Simulation summary

In₀.₅Al₀.₅As grown pseudomorphically on In₀.₅Ga₀.₅As(001), mean line of the regular Ga atoms inside the In0.5Ga0.5As in a stack
functional: r2SCAN ΔSCF on HSE06 geometries
remark: one small model of the interface; the alloy is an ordered stand-in
Ga 2p binding-energy shift from gaseous GaCl₃, with the solid referenced to the VBM of In₀.₅Ga₀.₅As and the gas to the vacuum level: -9.33 eV

Al₀.₂₅Ga₀.₇₅As grown pseudomorphically on GaAs(001), mean line of the regular Ga atoms inside the Al0.25Ga0.75As in a stack
functional: PBEsol ΔSCF on HSE06 geometries
remark: one small model of the interface; the alloy is an ordered stand-in; includes this model's interface dipole
Ga 2p binding-energy shift from gaseous GaCl₃, with the solid referenced to the VBM of GaAs and the gas to the vacuum level: -9.10 eV

amorphous Al2O3 on amorphous InGaZn4O7, mean line of the regular Ga atoms inside the amorphous InGaZn4O7 in a stack
functional: PBEsol ΔSCF on HSE06 geometries
remark: one small model of the interface
ΔE_B(Ga 2p) relative to GaCl₃(g) (solid from E_VBM of a-InGaZn₄O₇, gas from E_vac): -10.06 eV

(0001) GaN capped with Al₂SiO₅, mean line of the regular Ga atoms inside the GaN in a stack
functional: r2SCAN ΔSCF on HSE06 geometries
remark: one small model of the interface
Ga 2p binding-energy shift from gaseous GaCl₃, with the solid referenced to the VBM of GaN and the gas to the vacuum level: -10.54 eV